Computed values

r²SCAN run on NdMg2Si2 (neodymium magnesium silicide) in P4/mmm finished: energy given off on taking up solid Mg = 0.05 eV per Mg atom, mass that the first step takes up as Mg = 4.9 %
r²SCAN run on Y2Ti2Cu2O (yttrium titanium copper oxide) in I4/mmm (remark: the crystal is unstable) finished: energy given off on taking up solid Mg = 0.55 eV per Mg atom
r²SCAN run on Ti3TaO in Pm-3m finished: energy given off on taking up solid Mg = 0.00 eV per Mg atom, mass that the first step takes up as Mg = 0.0 %
r²SCAN run on YNi2Si2 in Pbcm (remark: the crystal is unstable) finished: energy given off on taking up solid Mg = 0.24 eV per Mg atom
r²SCAN run on CsC9 (cesium carbide) in P6/mmm (remark: the crystal is unstable) finished: energy given off on taking up solid Mg = 0.13 eV per Mg atom
r2SCAN+rVV10 run on Ba5As3Br in P63/mcm finished: energy given off on taking up solid Mg = 0.03 eV per Mg atom, mass that the first step takes up as Mg = 46.6 %
r²SCAN run on Ti3MoN in Pm-3m (remark: the crystal is unstable) finished: energy given off on taking up solid Mg = 0.04 eV per Mg atom
r²SCAN run on Zr3BeB5 (zirconium beryllium boride) in Amm2 finished: energy given off on taking up solid Mg = 0.00 eV per Mg atom, mass that the first step takes up as Mg = 0.0 %
r²SCAN run on MoAl3 in Immm (remark: the crystal is unstable) finished: energy given off on taking up solid Mg = 0.01 eV per Mg atom
r²SCAN run on Sc2NbMoC3H in R3m finished: energy given off on taking up solid Mg = 0.00 eV per Mg atom, mass that the first step takes up as Mg = 0.0 %
vdW-DF-cx run on Mg2ZrN2 (magnesium zirconium nitride) in P-3m1 finished: energy given off on taking up solid Mg = 0.00 eV per Mg atom